DFT results

crystal; space group; system; functional; result
monoclinic VP4; C2/c; under biaxial strain of -2.4% in the (100) plane, other dimensions fixed; DFT (PBEsol); lowest optical phonon at the zone centre (negative if imaginary) 151.1 cm⁻¹
Ta8Ir; I4/mmm; -; SevenNet-l3i5 (machine-learned potential); lowest optical phonon at the zone centre (negative if imaginary) 60.60 cm⁻¹
trigonal Hf2NbC3; P-3m1; under uniaxial strain of +1.6% in the [0001] direction, other dimensions fixed; MACE-MPA-0 (machine-learned potential); lowest optical phonon at the zone centre (negative if imaginary) 111.2 cm⁻¹
tetragonal ZrRuPdSi2; I-4m2; -; SevenNet-0 (machine-learned potential); lowest optical phonon at the zone centre (negative if imaginary) 82.20 cm⁻¹
monoclinic VRh; P2/m; -; DFT (r2SCAN); lowest optical phonon at the zone centre (negative if imaginary) 120.2 cm⁻¹
tetragonal SrTaIr; P4/nmm; -; DFT (PBEsol); "lowest optical phonon at the zone centre (negative if imaginary) 78.50 cm⁻¹; resistivity from phonons at 300 K (in the basal plane) 12.38 μΩ cm; resistivity from phonons at 300 K (along c) 122.6 μΩ cm; electron-phonon coupling constant λ 0.233; electrons' mean free path at 300 K 9.328 nm"
LaRh2B2O; I4/mmm; +3% shear strain between [110] and [001]; DFT (r2SCAN); lowest optical phonon at the zone centre (negative if imaginary) 112.8 cm⁻¹
rhombohedral CdZn4S3Te2; R3m; (11-20) biaxial strain, ε = -1.5%; PET-OMAD-S (machine-learned potential); lowest optical phonon at the zone centre (negative if imaginary) 23.06 cm⁻¹
tetragonal MgSn8; I4/mmm; at the lattice parameters of MgIn8; PET-OMat-S (machine-learned potential); lowest optical phonon at the zone centre (negative if imaginary) 12.95 cm⁻¹
rhombohedral In4NPAs2; R3m; under uniaxial strain of +2% in the [1-100] direction, other dimensions fixed; DFT (r2SCAN); lowest optical phonon at the zone centre (negative if imaginary) 36.39 cm⁻¹
chalcopyrite CdSiAs2; I-42d; strained +1.5% in shear between [110] and [001]; hybrid DFT (HSE06); lowest optical phonon at the zone centre (negative if imaginary) 52.64 cm⁻¹
GeSe2; P63mc; -; r2SCAN+rVV10; lowest optical phonon at the zone centre (negative if imaginary) 24.04 cm⁻¹